Formula; Symmetry; Theory; Calculated band gap [eV]
TiTa5Pt2; P-4m2; SG4; 0.00
Ba2CdF6; P-3m1, no. 164; mBEEF; 5.95